DFT results

Q: What does HISS give for a substitutional Sn dopant next to a single vacancy (SnC–VC) in diamond (C) (overall spin moment 1 μB when the defect charge is -1, 0 μB when it is -2) (remark: such values missed their lab check)?
A: The E_rel (q = -1, from the q = -2 geometry) is 0.04 eV, the Huang–Rhys factor in charge state -1, starting from the geometry of charge state -2 is 0.41, the ħΩ (charge -1, -1/-2 configuration coordinate) is 101 meV, the E_rel (q = -2, from the q = -1 geometry) is 0.04 eV, the Huang–Rhys factor in charge state -2, starting from the geometry of charge state -1 is 0.42 and the ħΩ (charge -2, -1/-2 configuration coordinate) is 103 meV.

Q: What does HISS give for a substitutional Mg impurity at the Ga site next to a substitutional Zn impurity at the Ga site (MgGa–ZnGa) in GaN (overall spin moment 1 μB when the defect charge is -1, 0 μB when it is -2) (remark: the pair isn't bound at some charges; such values missed their lab check)?
A: The E_rel (q = -1, from the q = -2 geometry) is 0.61 eV, the Huang–Rhys factor in charge state -1, starting from the geometry of charge state -2 is 16, the ħΩ (charge -1, -1/-2 configuration coordinate) is 33 meV, the E_rel (q = -2, from the q = -1 geometry) is 0.77 eV, the Huang–Rhys factor in charge state -2, starting from the geometry of charge state -1 is 17 and the ħΩ (charge -2, -1/-2 configuration coordinate) is 40 meV.

Q: What does HSE06 give for a substitutional Cu impurity at the Mg site (CuMg) in MgO (overall spin moment 1 μB when the defect charge is 0, 0 μB when it is -1) (remark: such values missed their lab check)?
A: The E_rel (q = 0, from the q = -1 geometry) is 1.38 eV, the Huang–Rhys factor in charge state 0, starting from the geometry of charge state -1 is 20, the ħΩ (charge 0, 0/-1 configuration coordinate) is 63 meV, the E_rel (q = -1, from the q = 0 geometry) is 1.43 eV, the Huang–Rhys factor in charge state -1, starting from the geometry of charge state 0 is 21 and the ħΩ (charge -1, 0/-1 configuration coordinate) is 63 meV.

Task: estimate the DD-r²SCAN result for a substitutional Re impurity at the Al site (ReAl) in sapphire (Al₂O₃) (overall spin moment 2 μB when the defect charge is 0, 1 μB when it is -1) (remark: such values missed their lab check).
Answer: E_rel (q = 0, from the q = -1 geometry) 1.25 eV, Huang–Rhys factor in charge state 0, starting from the geometry of charge state -1 17, ħΩ (charge 0, 0/-1 configuration coordinate) 63 meV, E_rel (q = -1, from the q = 0 geometry) 1.13 eV, Huang–Rhys factor in charge state -1, starting from the geometry of charge state 0 16 and ħΩ (charge -1, 0/-1 configuration coordinate) 60 meV

Q: What does HISS give for F on O's site next to interstitial H in HfZrO4 (Pc) (on the O site with 1 Hf + 2 Zr neighbours at a mean 2.11 Å, net spin 0 μB at charge +2 and 1 μB at charge +1) (remark: one charge is never the lowest (negative U); the pair isn't bound at some charges; such values missed their lab check)?
A: The E_rel (q = +2, from the q = +1 geometry) is 1.08 eV, the Huang–Rhys factor in charge state +2, starting from the geometry of charge state +1 is 20, the ħΩ (charge +2, +2/+1 configuration coordinate) is 47 meV and the ħΩ (charge +1, +2/+1 configuration coordinate) is 44 meV.

Q: What does r2SCAN give for Pd on Ti's site in tetragonal SrTiO3 (I4/mcm) (net spin 1 μB at charge -1 and 2 μB at charge -2) (remark: depends on the cell's size; may include a distortion of the host itself; from an extrapolated curve; such values missed their lab check)?
A: The E_rel (q = -2, from the q = -1 geometry) is 1.01 eV and the Huang–Rhys factor in charge state -2, starting from the geometry of charge state -1 is 26.

Q: What does r2SCAN give for a Si-on-C antisite defect next to the F interstitial (Si_C–Fᵢ) in 4H-SiC (at the h site of C, total magnetic moment 0 μ_B for q = +1 and 1 μ_B for q = 0, metastable configuration for q = +1) (remark: one charge is never the lowest (negative U); such values missed their lab check)?
A: The E_rel (q = +1, from the q = 0 geometry) is 1.26 eV.

Task: estimate the DD-r²SCAN result for a substitutional Ni impurity at the Ti site (NiTi) in anatase TiO₂ (No. 141) (overall spin moment 2 μB when the defect charge is +2, 1 μB when it is +1) (remark: the same atoms are lower as another defect; from an extrapolated curve; such values missed their lab check).
Answer: E_rel (q = +2, from the q = +1 geometry) 1.17 eV and Huang–Rhys factor in charge state +2, starting from the geometry of charge state +1 29